Calculated properties

formula  symmetry  case  functional  remark  result
NiSi2  No. 225  isolated [110] nanowire with a diameter of 0.63 nm, made, periodic Ni3Si6 cell of 9 atoms, current parallel to the wire, at 300 K  PBEsol on rescaled r2SCAN geometries  not checked against measurements  conductance in the ballistic limit 4.71 G₀; ballistic Landauer conductance per cross-sectional area G/A 1.18 ×10¹⁵ S/m²; specific ballistic conductance (G/A) divided by its bulk value 2.03; (σ/τ)/(σ/τ)_bulk at equal constant τ 2.52
TaP  No. 109  isolated [110] nanowire with a diameter of 0.77 nm, made, periodic Ta7P7 cell of 14 atoms, current parallel to the wire, at 300 K  DFT-r2SCAN  not checked against measurements; partly reconstructed from the ideal cut  conductance in the ballistic limit 2.38 G₀; ballistic Landauer conductance per cross-sectional area G/A 0.394 ×10¹⁵ S/m²; specific ballistic conductance (G/A) divided by its bulk value 7.29; (σ/τ)/(σ/τ)_bulk at equal constant τ 4.56
IrAl  No. 221  isolated [100] nanowire with a diameter of 0.96 nm, made, periodic Al8Ir8 cell of 16 atoms, current parallel to the wire, at 300 K  PBEsol on rescaled r2SCAN geometries  not checked against measurements  ballistic conductance for a Fermi level shift of -0.2 eV 9.03 G₀; ballistic conductance for a Fermi level shift of -0.1 eV 8.93 G₀; ballistic conductance for a Fermi level shift of +0.1 eV 6.84 G₀; ballistic conductance for a Fermi level shift of +0.2 eV 6.84 G₀
Mo  Im-3m  free-standing 1.69 nm diameter [100] nanowire, 45 atoms per repeat, 300 K, current along the wire  RPBE on rescaled r2SCAN geometries  not checked against measurements  conductance in the ballistic limit 31.8 G₀; ballistic Landauer conductance per cross-sectional area G/A 1.09 ×10¹⁵ S/m²; specific ballistic conductance (G/A) divided by its bulk value 0.872; (σ/τ)/(σ/τ)_bulk at equal constant τ 0.478
Ru  P63/mmc  free-standing 1.51 nm diameter [2-1-10] nanowire, 36 atoms per repeat, 300 K, current along the wire  RPBE on rescaled r2SCAN geometries  not checked against measurements; functionals differ widely on its moments; its moments gain little, and may vanish with more k-points; the k-mesh may miscount a channel  conductance in the ballistic limit 32.7 G₀; ballistic Landauer conductance per cross-sectional area G/A 1.38 ×10¹⁵ S/m²; specific ballistic conductance (G/A) divided by its bulk value 0.962; (σ/τ)/(σ/τ)_bulk at equal constant τ 0.627
Mo3Al  No. 223  isolated [111] nanowire with a diameter of 0.6 nm, made, periodic Al4Mo12 cell of 16 atoms, current parallel to the wire, at 300 K  PBEsol on rescaled r2SCAN geometries  not checked against measurements; functionals differ widely on its moments; its moments gain little, and may vanish with more k-points  conductance in the ballistic limit 0.869 G₀; ballistic Landauer conductance per cross-sectional area G/A 0.241 ×10¹⁵ S/m²; specific ballistic conductance (G/A) divided by its bulk value 0.485; (σ/τ)/(σ/τ)_bulk at equal constant τ 0.123; ratio of majority-spin to total ballistic conductance 54 %
PtAl  No. 198  isolated [110] nanowire with a diameter of 0.95 nm, made, periodic Al17Pt17 cell of 34 atoms, current parallel to the wire, at 300 K  RPBE on rescaled r2SCAN geometries  not checked against measurements; partly reconstructed from the ideal cut  ballistic conductance for a Fermi level shift of -0.2 eV 2.50 G₀; ballistic conductance for a Fermi level shift of -0.1 eV 2.22 G₀; ballistic conductance for a Fermi level shift of +0.1 eV 2.26 G₀; ballistic conductance for a Fermi level shift of +0.2 eV 2.03 G₀
Al3Sc  No. 221  isolated [111] nanowire with a diameter of 1.68 nm, made, periodic Al69Sc23 cell of 92 atoms, current parallel to the wire, at 300 K  PBEsol on rescaled r2SCAN geometries  not checked against measurements; the k-mesh may miscount a channel  conductance in the ballistic limit 5.69 G₀; ballistic Landauer conductance per cross-sectional area G/A 0.200 ×10¹⁵ S/m²; specific ballistic conductance (G/A) divided by its bulk value 0.364; (σ/τ)/(σ/τ)_bulk at equal constant τ 0.0756
Cu  Fm-3m  free-standing 0.57 nm diameter [111] nanowire, 14 atoms per repeat, 300 K, current along the wire  PBEsol on rescaled r2SCAN geometries  not checked against measurements  conductance in the ballistic limit 2.71 G₀; ballistic Landauer conductance per cross-sectional area G/A 0.819 ×10¹⁵ S/m²; specific ballistic conductance (G/A) divided by its bulk value 0.729; (σ/τ)/(σ/τ)_bulk at equal constant τ 0.376
NiSi  No. 62  isolated [001] nanowire with a diameter of 1.26 nm, made, periodic Ni29Si29 cell of 58 atoms, current parallel to the wire, at 300 K  RPBE on rescaled r2SCAN geometries  not checked against measurements; partly reconstructed from the ideal cut  conductance in the ballistic limit 5.33 G₀; ballistic Landauer conductance per cross-sectional area G/A 0.323 ×10¹⁵ S/m²; specific ballistic conductance (G/A) divided by its bulk value 0.660; (σ/τ)/(σ/τ)_bulk at equal constant τ 0.231
Nb  No. 229  isolated [110] nanowire with a diameter of 1.34 nm, made, temperature 300 K, axial current flow, 36 atoms in the 1D unit cell  PBEsol + non-self-consistent spin-orbit coupling on rescaled r2SCAN geometries  not checked against measurements; functionals differ widely on its moments; the k-mesh may miscount a channel  conductance in the ballistic limit 10.5 G₀; ballistic Landauer conductance per cross-sectional area G/A 0.590 ×10¹⁵ S/m²; specific ballistic conductance (G/A) divided by its bulk value 0.309; (σ/τ)/(σ/τ)_bulk at equal constant τ 0.109
WSi2  No. 139  isolated [100] nanowire with a diameter of 0.46 nm, made, periodic W2Si2 cell of 4 atoms, current parallel to the wire, at 300 K  DFT-r2SCAN  not checked against measurements; the relaxation wasn't fully converged; magnetic here, unlike the bulk, perhaps spuriously; functionals differ widely on its moments  ballistic conductance for a Fermi level shift of -0.2 eV 2.51 G₀; ballistic conductance for a Fermi level shift of -0.1 eV 2.02 G₀; ballistic conductance for a Fermi level shift of +0.1 eV 2.17 G₀; ballistic conductance for a Fermi level shift of +0.2 eV 2.38 G₀
RhSi  P213  free-standing 0.59 nm diameter [100] nanowire, 10 atoms per repeat, as Rh5Si5, 300 K, current along the wire  DFT-r2SCAN  not checked against measurements; partly reconstructed from the ideal cut  ballistic conductance for a Fermi level shift of -0.2 eV 1.35 G₀; ballistic conductance for a Fermi level shift of -0.1 eV 1.01 G₀; ballistic conductance for a Fermi level shift of +0.1 eV 1.00 G₀; ballistic conductance for a Fermi level shift of +0.2 eV 1.01 G₀
TiN  Fm-3m  free-standing 0.48 nm diameter [100] nanowire, 8 atoms per repeat, as Ti4N4, 300 K, current along the wire  RPBE on rescaled r2SCAN geometries  not checked against measurements  conductance in the ballistic limit 3.00 G₀; ballistic Landauer conductance per cross-sectional area G/A 1.27 ×10¹⁵ S/m²; specific ballistic conductance (G/A) divided by its bulk value 1.16; (σ/τ)/(σ/τ)_bulk at equal constant τ 0.989
TaAs  No. 109  isolated [110] nanowire with a diameter of 1.28 nm, made, periodic Ta18As18 cell of 36 atoms, current parallel to the wire, at 300 K  PBEsol on rescaled r2SCAN geometries  not checked against measurements; partly reconstructed from the ideal cut; the k-mesh may miscount a channel  conductance in the ballistic limit 4.33 G₀; ballistic Landauer conductance per cross-sectional area G/A 0.264 ×10¹⁵ S/m²; specific ballistic conductance (G/A) divided by its bulk value 6.03; (σ/τ)/(σ/τ)_bulk at equal constant τ 2.29
RuAl  No. 221  isolated [100] nanowire with a diameter of 1.84 nm, made, periodic Al30Ru30 cell of 60 atoms, current parallel to the wire, at 300 K  PBEsol on rescaled r2SCAN geometries  not checked against measurements; functionals differ widely on its moments; the k-mesh may miscount a channel  conductance in the ballistic limit 34.7 G₀; ballistic Landauer conductance per cross-sectional area G/A 1.01 ×10¹⁵ S/m²; specific ballistic conductance (G/A) divided by its bulk value 0.791; (σ/τ)/(σ/τ)_bulk at equal constant τ 0.598
CoSi2  No. 225  isolated [100] nanowire with a diameter of 0.85 nm, made, periodic Co8Si16 cell of 24 atoms, current parallel to the wire, at 300 K  DFT-r2SCAN  not checked against measurements; magnetic here, unlike the bulk, perhaps spuriously; functionals differ widely on its moments; very sensitive to the Fermi level; a lower magnetic state may have been missed  conductance in the ballistic limit 1.46 G₀; ballistic Landauer conductance per cross-sectional area G/A 0.201 ×10¹⁵ S/m²; specific ballistic conductance (G/A) divided by its bulk value 0.253; (σ/τ)/(σ/τ)_bulk at equal constant τ 0.0855; ratio of majority-spin to total ballistic conductance 48 %
Ag  No. 225  isolated [100] nanowire with a diameter of 0.46 nm, made, temperature 300 K, axial current flow, 4 atoms in the 1D unit cell  RPBE on rescaled r2SCAN geometries  not checked against measurements  conductance in the ballistic limit 3.00 G₀; ballistic Landauer conductance per cross-sectional area G/A 1.31 ×10¹⁵ S/m²; specific ballistic conductance (G/A) divided by its bulk value 1.60; (σ/τ)/(σ/τ)_bulk at equal constant τ 1.05
Au  Fm-3m  free-standing 0.47 nm diameter [100] nanowire, 4 atoms per repeat, 300 K, current along the wire  PBEsol on rescaled r2SCAN geometries  not checked against measurements  ballistic conductance for a Fermi level shift of -0.2 eV 2.94 G₀; ballistic conductance for a Fermi level shift of -0.1 eV 3.00 G₀; ballistic conductance for a Fermi level shift of +0.1 eV 3.00 G₀; ballistic conductance for a Fermi level shift of +0.2 eV 3.07 G₀
NbSi2  No. 180  isolated [10-10] nanowire with a diameter of 0.45 nm, made, periodic Nb3Si6 cell of 9 atoms, current parallel to the wire, at 300 K  RPBE on rescaled r2SCAN geometries  not checked against measurements; partly reconstructed from the ideal cut  conductance in the ballistic limit 1.70 G₀; ballistic Landauer conductance per cross-sectional area G/A 0.821 ×10¹⁵ S/m²; specific ballistic conductance (G/A) divided by its bulk value 2.40; (σ/τ)/(σ/τ)_bulk at equal constant τ 3.75
CuAl2  No. 140  isolated [001] nanowire with a diameter of 1.72 nm, made, periodic Al52Cu26 cell of 78 atoms, current parallel to the wire, at 300 K  DFT-r2SCAN  not checked against measurements; the k-mesh may miscount a channel  conductance in the ballistic limit 13.6 G₀; ballistic Landauer conductance per cross-sectional area G/A 0.452 ×10¹⁵ S/m²; specific ballistic conductance (G/A) divided by its bulk value 0.405; (σ/τ)/(σ/τ)_bulk at equal constant τ 0.178
RhAl  Pm-3m  free-standing 0.58 nm diameter [100] nanowire, 6 atoms per repeat, as Al3Rh3, 300 K, current along the wire  DFT-r2SCAN  not checked against measurements  conductance in the ballistic limit 3.05 G₀; ballistic Landauer conductance per cross-sectional area G/A 0.889 ×10¹⁵ S/m²; specific ballistic conductance (G/A) divided by its bulk value 1.90; (σ/τ)/(σ/τ)_bulk at equal constant τ 1.41
Pt  No. 225  isolated [100] nanowire with a diameter of 1.48 nm, made, temperature 300 K, axial current flow, 45 atoms in the 1D unit cell  r2SCAN on rescaled PBEsol geometries  not checked against measurements; the k-mesh may miscount a channel  conductance in the ballistic limit 21.0 G₀; ballistic Landauer conductance per cross-sectional area G/A 0.930 ×10¹⁵ S/m²; specific ballistic conductance (G/A) divided by its bulk value 0.450; (σ/τ)/(σ/τ)_bulk at equal constant τ 0.205
MoP  No. 187  isolated [2-1-10] nanowire with a diameter of 0.58 nm, made, periodic Mo3P3 cell of 6 atoms, current parallel to the wire, at 300 K  PBEsol on rescaled r2SCAN geometries  not checked against measurements; functionals differ widely on its moments; its moments gain little, and may vanish with more k-points  ballistic conductance for a Fermi level shift of -0.2 eV 2.23 G₀; ballistic conductance for a Fermi level shift of -0.1 eV 2.95 G₀; ballistic conductance for a Fermi level shift of +0.1 eV 3.21 G₀; ballistic conductance for a Fermi level shift of +0.2 eV 1.20 G₀